We ran r2SCAN with HSE06 band edges on the Cr₃Si/ZnS (001) interface (remark: this method failed a lab check: a barrier's change between two contacts on one III–V crystal; this method failed a lab check: a barrier's change between two nitrides or other such compounds on Si or Ge) and found that its Schottky barrier to the conduction band is 0.863 eV and its Schottky barrier to the valence band is 2.50 eV.

When Fm-3m Al(110) on Pmc21 ScAlN2(110) [wurtzite (10-10)] is calculated with r2SCAN+rVV10 with HSE06 band edges (remark: this method failed a lab check: a barrier's change between two metals on one substrate), the Schottky barrier to the conduction band is 1.45 eV and the Schottky barrier to the valence band is 2.76 eV.

When a Nb (110) contact on KDyS₂ (101̄4) is calculated with r2SCAN+rVV10 with HSE06 band edges (remark: this method failed a lab check: a barrier's change between two metals on one substrate; 4f levels left out), the Schottky barrier to the conduction band is 0.517 eV and the Schottky barrier to the valence band is 2.64 eV.

We ran r2SCAN+rVV10 with HSE06 band edges on a Ti (0001) contact on SiO₂ (100) [I4̄2d], lattice match 2 (remark: this method failed a lab check: a barrier's change between two metals on one substrate) and found that its Schottky barrier to the conduction band is 2.48 eV and its Schottky barrier to the valence band is 5.35 eV. Experiment gives Ti on SiO2 (amorphous) a Schottky barrier for electrons of 2.7 eV (film, metal-SiO2-Si(100) tunnel diodes, oxide 2-4 nm, mean value, C-V curves).

We ran r2SCAN+rVV10 with HSE06 band edges on a Zr (0001) contact on In₂Si₂O₇ (110) (remark: this method failed a lab check: a barrier's change between two metals on one substrate) and found that its Schottky barrier to the conduction band is 0.0395 eV and its Schottky barrier to the valence band is 4.74 eV.

We ran r2SCAN+rVV10 with HSE06 band edges on a Mo (110) contact to 1L MoSe₂ (remark: this method failed a lab check: a barrier's change between two contacts, against spectra) and found that its Schottky barrier to the conduction band is 0.767 eV and its Schottky barrier to the valence band is 1.04 eV.

When the ZrGe₂/Ge (001) interface is calculated with r2SCAN with HSE06 band edges, the Schottky barrier to the conduction band is 0.485 eV and the Schottky barrier to the valence band is 0.167 eV.

When the LaSi/GaSb (110) interface is calculated with r2SCAN with HSE06 band edges (remark: this method failed a lab check: a barrier's change between two contacts on one III–V crystal; this method failed a lab check: a barrier's change between two nitrides or other such compounds on Si or Ge), the Schottky barrier to the conduction band is 0.268 eV and the Schottky barrier to the valence band is 0.270 eV.